surface species AlH<sub>2</sub>(Me-amd) on aluminum/nickel-terminated NiAl(110), Me-amd: N,N'-dimethylacetamidinate by rev-vdW-DF2 => d(Al_ads–Ni_surf), shortest 2.38 Å, minimum Al-Al bond length between adsorbate and surface 2.90 Å, d(H_ads–Ni_surf), shortest 1.54 Å, d_Al–N of the adsorbed species 1.93 Å, longest intra-adsorbate C-N bond length 1.45 Å, d_Al–C of the adsorbed species 2.35 Å